DFT results

hybrid DFT (HSE06) predicts that a neutral Y-on-Pd antisite (next to 8 Pd and 4 Y) in YPd6Al (P4/mmm) (32-atom cell) has a density of states within about 0.4 eV of the Fermi level of 0.214 states/eV per atom.